We ran r²SCAN on the SnTa₂O₆ (100) surface (space group C2/c) and found that its ionization energy is 5.40 eV.
We ran r2SCAN+rVV10 on the ScZr₂NbFe₈ (112̄6) surface (space group R3m) and found that its surface energy is 2.65 J/m².
We ran r²SCAN on Sr₂RuIO₆ (space group P1̄) and found that its density is 5.42 g/cm³, its energy above competing phases is 50 meV/atom, its cohesive energy is 4.65 eV/atom and its states at Fermi level is 0.07 per eV per atom.
We ran r²SCAN on Sr₃VSb₃ (space group P1̄) and found that its formation energy is -0.96 eV per atom.
When Ni3BiN (space group Cmcm) is calculated with r2SCAN+rVV10, the volume is 13.2 Å³ per atom.
We ran r²SCAN on the (103) surface of Pd2PtCuHg2 (space group P4mm) and found that its surface energy is 1.13 J/m².
We ran r2SCAN+U on MnV4O5 (space group R-3m) and found that its largest atomic moment is 4.23 μB, its magnetisation is 0.00 T and its lead of parallel spins over the best other order is -251 meV per magnetic atom.
When the Be₂ZnP₂ (100) surface (space group P4̄m2) is calculated with r²SCAN, the ionization energy is 4.61 eV.